| Compound | Symmetry | System | Functional | Computed band gap [eV] |
|---|---|---|---|---|
| full-Heusler Ba2AuSb | - | (110) slab, t_film = 5.7 Å | GW (G0W0@PBEsol) | 1.30 |
| Ir2BiAsS2 | P21 | - | MN15 | 3.40 |
| Mo3Cr4 | I4/mmm, tetragonal | (110) slab, t_film = 8.4 Å | HISS | 0.00 |
| ordered Hf0.25Zr0.5Ti0.25Se2 | C2/m, monoclinic | - | rev-vdW-DF2 | 0.00 |